Computed values

We ran r²SCAN+rVV10 on H2S adsorbed on a free sheet of graphene (coverage 0.77 per nm², intact) (remark: not checked against measurements) and found that its adsorption energy E_ads (negative = exothermic) is -0.17 eV.
We ran r2SCAN on Ni substituting for Al at the Σ5 (310)[001] symmetric tilt grain boundary in CsCl-type RuAl (substituting for Al 2.6 Å from the boundary plane, one solute atom per 0.84 nm²) (remark: not checked against measurements) and found that its E_seg vs. substitutional solute in bulk RuAl (E_seg < 0: segregation favored) is 0.20 eV.